Calculated properties

r²SCAN+rVV10 run on clean Ir(111), surface Ir atom (bonded to 9 Ir, and to Ge of the adsorbate; level with the adsorbate-free surface's top heavy atom) beside intact adsorbed GeCl4, coverage 0.98 per nm² (remark: partly dissociated, with a bond stretched by over 18%; at best metastable, as a reacted form is lower) finished: min. Ir-Ir bond distance = 2.70 Å, d_max(Ir–Ir) = 2.76 Å, distance from surface Ir to the bonded Ge atom of the adsorbate = 2.40 Å